compound & system & functional & remark & infrared intensity lost (per cell, as that of one line of the same height) [km/mol] \\
\hline
(101) surface of α-cristobalite SiO$_{2}$ with 4.9 Q³ silanols/nm² & loss peak (mostly the O-H stretch of hydrogen-bonded OH2 bonded to Mg) in the infrared difference spectrum (after less before, reacting groups only, field normal to the surface, 20 cm-1 line width) of the step Mg-O-H* + Hf(NMe2)4 → Mg-O-Hf(NMe2)3* + HNMe2 (earlier: MgCp2 binds at O-H and loses Cp as CpH, then H2O replaces the grafted group's Cp with OH, releasing CpH), cell covering 1.6 square nanometres & r2SCAN+rVV10 & not checked against measurements; other bonds also changed, which the equation doesn't show; the product may have lower forms & 200 \\